Calculated properties

We ran ωB97M-V//ωB97X-D3(BJ) on the gas-phase dissociation NiCp⁻ → Ni⁻ + Cp (remark: not checked against measurements; a ground state's spin is unsure) and found that its fragmentation energy at 0 K is 2.48 eV.
We ran ωB97M-V//ωB97X-D3(BJ) on the gas-phase dissociation GaH3(AsH3)⁺ → GaH3⁺ (as loosely held pieces) + AsH3 (remark: not checked against measurements) and found that its fragmentation energy at 0 K is 1.36 eV.
We ran ωB97M-V//ωB97X-D3(BJ) on the gas-phase unimolecular decomposition of the WHCl3 cation to WCl3 + H⁺ (remark: not checked against measurements) and found that its fragmentation energy at 0 K is 7.95 eV.
We ran ωB97M-V//ωB97X-D3(BJ) on the gas-phase dissociation ZnCl(NEt2)⁻ → Zn(NEt2)⁻ + Cl (remark: not checked against measurements) and found that its fragmentation energy at 0 K is 3.76 eV.
When the gas-phase dissociation PH(NMe2)⁺ → P(NMe2)⁺ + H is calculated with ωB97M-V//ωB97X-D3(BJ) (remark: not checked against measurements), the fragmentation energy at 0 K is 3.34 eV.
We ran ωB97M-V//ωB97X-D3(BJ) on the gas-phase dissociation CFI2⁺ → CI2⁺ + F (remark: not checked against measurements) and found that its fragmentation energy at 0 K is 4.91 eV.
We ran ωB97M-V//ωB97X-D3(BJ) on the gas-phase unimolecular decomposition of the SiHCl2I cation to SiCl2I + H⁺ (remark: not checked against measurements) and found that its fragmentation energy at 0 K is 7.56 eV.
We ran ωB97M-V//ωB97X-D3(BJ) on the unimolecular decomposition of isolated Mn(OH)⁺ to OH and Mn⁺ (remark: not checked against measurements) and found that its fragmentation energy at 0 K is 3.30 eV.
We ran ωB97M-V//ωB97X-D3(BJ) on the gas-phase dissociation MoCl3(OMe)⁺ → MoCl3 + OCH3⁺ (rearranged) (remark: not checked against measurements) and found that its fragmentation energy at 0 K is 2.15 eV.
We ran ωB97M-V//ωB97X-D3(BJ) on the gas-phase dissociation disilazane⁺ → NSi2H6 + H⁺ (remark: not checked against measurements) and found that its fragmentation energy at 0 K is 8.86 eV.
When the gas-phase dissociation TeMeCl⁺ → TeMe + Cl⁺ is calculated with ωB97M-V//ωB97X-D3(BJ) (remark: not checked against measurements), the fragmentation energy at 0 K is 7.27 eV.
We ran ωB97M-V//ωB97X-D3(BJ) on the gas-phase dissociation Se(vinyl)Cl⁻ → SeCl + C2H3⁻ (remark: not checked against measurements) and found that its fragmentation energy at 0 K is 3.95 eV.
When the gas-phase dissociation InH3⁺ (in loosely held pieces) → InH2 + H⁺ is calculated with ωB97M-V//ωB97X-D3(BJ) (remark: not checked against measurements), the fragmentation energy at 0 K is 6.86 eV.
When the gas-phase dissociation TiCp(NH2)3⁺ (rearranged) → TiCp(NH2)2 + NH2⁺ is calculated with ωB97M-V//ωB97X-D3(BJ) (remark: not checked against measurements), the fragmentation energy at 0 K is 6.49 eV.
We ran ωB97M-V//ωB97X-D3(BJ) on the gas-phase dissociation 2-C4F8⁻ → CF3CFCFCF2 + F⁻ (parent molecule: (E)-octafluoro-2-butene) (remark: not checked against measurements; the ion is twisted about the double bond) and found that its fragmentation energy at 0 K is 2.39 eV.
We ran ωB97M-V//ωB97X-D3(BJ) on the gas-phase dissociation BCl2(OSiMe3)⁻ → BCl2 + OSiMe3⁻ (remark: not checked against measurements; the ion is at best metastable; a dipole-bound anion wouldn't show in this basis) and found that its fragmentation energy at 0 K is 3.38 eV.
We ran ωB97M-V//ωB97X-D3(BJ) on gas-phase fragmentation of the NbF5(C2H4)⁻ anion to F⁻ and neutral NbF4(C2H4) (remark: not checked against measurements) and found that its fragmentation energy at 0 K is 3.83 eV.
We ran ωB97M-V//ωB97X-D3(BJ) on the gas-phase dissociation Ir(acac)(C4H6)⁺ → Ir(acac) + 1,3-C4H6⁺ (acac: acetylacetonato, ligand: butadiene) (remark: not checked against measurements) and found that its fragmentation energy at 0 K is 5.91 eV.
We ran ωB97M-V//ωB97X-D3(BJ) on the gas-phase dissociation WO2(NH2)⁻ → WO2⁻ + NH2 (remark: not checked against measurements) and found that its fragmentation energy at 0 K is 4.38 eV.
When the breakup of the free diatomic anion LaBr⁻ into La⁻ and a neutral bromine atom is calculated with ωB97M-V//ωB97X-D3(BJ) (remark: not checked against measurements; includes a large, rough spin-orbit shift; an atom's spin-orbit lowering may be too small), the fragmentation energy at 0 K is 5.10 eV.
When the gas-phase dissociation InH2(tBu)⁺ → InH(tBu)⁺ + H is calculated with ωB97M-V//ωB97X-D3(BJ) (remark: not checked against measurements), the fragmentation energy at 0 K is 1.45 eV.
When the gas-phase dissociation SiHF2Cl⁻ → SiHF2⁻ + Cl is calculated with ωB97M-V//ωB97X-D3(BJ) (remark: not checked against measurements; the ion is at best metastable), the fragmentation energy at 0 K is 3.06 eV.
When the gas-phase unimolecular decomposition of the SiBrI cation to SiBr + I⁺ is calculated with ωB97M-V//ωB97X-D3(BJ) (remark: not checked against measurements), the fragmentation energy at 0 K is 4.21 eV.
When the gas-phase dissociation PbMe⁻ → Pb⁻ + CH3 is calculated with ωB97M-V//ωB97X-D3(BJ) (remark: not checked against measurements), the fragmentation energy at 0 K is 1.78 eV.
We ran ωB97M-V//ωB97X-D3(BJ) on the gas-phase dissociation LaCl3(NHMe2)⁻ → LaCl2(NHMe2)⁻ + Cl (remark: not checked against measurements) and found that its fragmentation energy at 0 K is 5.58 eV.
We ran ωB97M-V//ωB97X-D3(BJ) on the gas-phase dissociation NHSiMe3⁻ → (CH3)3SiN + H⁻ (parent molecule: trimethylsilylaminyl radical) (remark: not checked against measurements) and found that its fragmentation energy at 0 K is 5.10 eV.
We ran ωB97M-V//ωB97X-D3(BJ) on removal of one neutral oxygen atom from gaseous LaOF⁻ to leave LaF⁻ (remark: not checked against measurements; the ion may have a lower form) and found that its fragmentation energy at 0 K is 7.30 eV.
When the gas-phase fragmentation of precursor ion W(CO)3(NH3)⁺ to product ion W(CO)2(NH3)⁺ and neutral CO is calculated with ωB97M-V//ωB97X-D3(BJ) (remark: not checked against measurements; far from the other functionals), the fragmentation energy at 0 K is 1.99 eV.
We ran ωB97M-V//ωB97X-D3(BJ) on the gas-phase dissociation SiH3(NsBu2)⁺ → SiH2(NsBu2) + H⁺ (remark: not checked against measurements) and found that its fragmentation energy at 0 K is 9.66 eV.
We ran ωB97M-V//ωB97X-D3(BJ) on the gas-phase dissociation CHI⁻ → CI + H⁻ (remark: not checked against measurements) and found that its fragmentation energy at 0 K is 4.45 eV.
We ran ωB97M-V//ωB97X-D3(BJ) on the gas-phase dissociation GaF3(OMe2)⁻ (in loosely held pieces) → GaF3⁻ + Me2O (remark: not checked against measurements) and found that its fragmentation energy at 0 K is 0.30 eV.
When the splitting of a free, rearranged PbBr3⁺ ion into neutral PbBr2 and a singly charged bromine cation is calculated with ωB97M-V//ωB97X-D3(BJ) (remark: not checked against measurements), the fragmentation energy at 0 K is 4.10 eV.